When hexagonal Y2O2S (start: r²SCAN) is calculated with G0W0@r²SCAN, the excess of the least direct gap over the band gap by G0W0 from r2SCAN is 0.10 eV.

We ran G0W0@r²SCAN on PtSiS [Pca2_1, No. 29] and found that its excess of the least direct gap over the band gap by G0W0 from r2SCAN is 0.50 eV.

When orthorhombic NaTaO3 [Pnma, No. 62] (start: r²SCAN) is calculated with G0W0@r²SCAN, the excess of the least direct gap over the band gap by G0W0 from r2SCAN is 0.00 eV.